Crystal  Space group  Method  Sizes of spin moments (with spin-orbit coupling, Mn) [μB]
Mn2Pd3Pt4  C2/m, #12  r2SCAN  4.08